At the r2SCAN+rVV10 level, hexagonal BN (boron nitride) in P-6m2 ((0001)-plane biaxial strain: +4.5%, cell clamped out of plane) shows a strain-induced change in total energy of 111.9 meV atom⁻¹ and an average in-plane stress (σxx + σyy)/2 (tensile > 0) of 41.53 GPa.

According to PET-OMAD-S (machine-learned potential), monoclinic GeSiW in Pm ((001)-plane biaxial strain: +2%, cell clamped out of plane) has a strain-induced change in total energy of 16.78 meV atom⁻¹ and an average in-plane stress (σxx + σyy)/2 (tensile > 0) of 9.114 GPa.